Crystal; Space group; Functional; Atomic volume [Å³/atom]
tetragonal BaReBi2; I-4m2, #119; SevenNet-l3i5 (machine-learned potential); 31.6